{"formula": "the reaction C2H2* → CHC* + H* on Ni/Si-terminated NiSi(111)", "xc": "r²SCAN+rVV10//rev-vdW-DF2", "remark": "the same calculation in rev-vdW-DF2 missed its lab check", "E_a from the adsorbed reactant [eV]": 1.98, "E_TS − E(gas-phase reactant) [eV]": -1.19}
{"formula": "reaction Rh(cod)(Cp)* → Rh(Cp)* + cod* on Rh(211)", "case": "cod: 1,5-cyclooctadiene", "xc": "optB88-vdW//rev-vdW-DF2", "remark": "the same calculation in rev-vdW-DF2 missed its lab check; DFT didn't follow the whole path", "E_a from the adsorbed reactant [eV]": 0.37, "E_TS − E(gas-phase reactant) [eV]": -2.70}
{"formula": "reaction Mo((CH3)3CN)2(N(CH3)2)* → Mo((CH3)3CN)(N(CH3)2)* + (CH3)3CN* on Si-terminated tetragonal MoSi2(112)", "xc": "optB88-vdW//rev-vdW-DF2", "remark": "the same calculation in rev-vdW-DF2 missed its lab check; a lower path, on which other bonds change too, may exist", "E_a from the adsorbed reactant [eV]": 1.09}
{"formula": "the reaction CH3C(C)CH2* → CH3C(C)CH* + H* on Ru(10-11)", "xc": "optB88-vdW//rev-vdW-DF2", "remark": "the same calculation in rev-vdW-DF2 missed its lab check", "E_a from the adsorbed reactant [eV]": 0.34}
{"formula": "reaction Mo(N(CH3)2)3* → Mo(N(CH3)2)2* + N(CH3)2* on Mo(110)", "xc": "RPBE//rev-vdW-DF2", "E_a from the adsorbed reactant [eV]": 0.50}
{"formula": "WO(CH₃)F₃(ads) → WOF₃(ads) + CH₃(ads) on W(110)", "xc": "optB88-vdW//rev-vdW-DF2", "remark": "the same calculation in rev-vdW-DF2 missed its lab check", "E_a from the adsorbed reactant [eV]": 0.61}
{"formula": "reaction C2H6* → 2 CH3* on Si-terminated MnP-type RhSi(011) (axes b < a < c)", "xc": "r²SCAN+rVV10//rev-vdW-DF2", "remark": "the same calculation in rev-vdW-DF2 missed its lab check", "E_a from the adsorbed reactant [eV]": 2.23, "E_TS − E(gas-phase reactant) [eV]": 1.93}
{"formula": "splitting of chemisorbed SiHCl into adsorbed SiH and a chlorine adatom on Si-terminated Mo₅Si₃(110)", "xc": "RPBE//rev-vdW-DF2", "E_a from the adsorbed reactant [eV]": 0.97}
{"formula": "*CNH → *CN + *H on the Co/Si-terminated CoSi(100) facet", "xc": "rev-vdW-DF2", "remark": "this method missed its lab check", "E_a from the adsorbed reactant [eV]": 1.09}
{"formula": "reaction Mo((CH3)3CNH)(NH2)* → Mo((CH3)3CNH)(NH)* + H* on Mo/N-terminated β-Mo2N(001)", "xc": "optB88-vdW//rev-vdW-DF2", "remark": "the same calculation in rev-vdW-DF2 missed its lab check; the program warned about an electronic state", "E_a from the adsorbed reactant [eV]": 1.30}
{"formula": "splitting of chemisorbed SiHI into adsorbed SiI and a hydrogen adatom on Si-terminated CoSi₂(111)", "xc": "RPBE//rev-vdW-DF2", "E_a from the adsorbed reactant [eV]": 0.86}
{"formula": "*AlClF₂ → *AlF₂ + *Cl on the Al/Rh-terminated RhAl(110) facet", "xc": "r²SCAN+rVV10//rev-vdW-DF2", "remark": "the same calculation in rev-vdW-DF2 missed its lab check", "E_a from the adsorbed reactant [eV]": 0.19, "E_TS − E(gas-phase reactant) [eV]": -2.11}
{"formula": "the reaction CH3OH* → CH3O* + H* on Al/Co-terminated CoAl(110)", "xc": "rev-vdW-DF2", "remark": "this method missed its lab check", "E_a from the adsorbed reactant [eV]": 0.44, "E_TS − E(gas-phase reactant) [eV]": -0.18}
{"formula": "CCH₂CH₂CCCHCHC(ads) → CCH₂CH₂C(ads) + CCHCHC(ads) on Ir(111)", "xc": "r²SCAN+rVV10//rev-vdW-DF2", "remark": "the same calculation in rev-vdW-DF2 missed its lab check", "E_a from the adsorbed reactant [eV]": 1.61}
{"formula": "splitting of chemisorbed CH₂NH into adsorbed CH₂N and a hydrogen adatom on Al-terminated Al₃Ta(110)", "xc": "r²SCAN+rVV10//rev-vdW-DF2", "remark": "the same calculation in rev-vdW-DF2 missed its lab check", "E_a from the adsorbed reactant [eV]": 1.37, "E_TS − E(gas-phase reactant) [eV]": -0.30}
{"formula": "the reaction CN* → C* + N* on Al-terminated γ-TiAl(110)", "xc": "r²SCAN+rVV10//rev-vdW-DF2", "remark": "the same calculation in rev-vdW-DF2 missed its lab check; the slab's lower magnetic state isn't used", "E_a from the adsorbed reactant [eV]": 0.91}